Simulation summary

r2SCAN+U predicts that pyrolusite (manganese dioxide) has a net magnetization μ₀M with unconstrained spin directions of 0.00 T and an E_FM − E_min (minimum over collinear and non-collinear orders) of 32 meV per magnetic atom.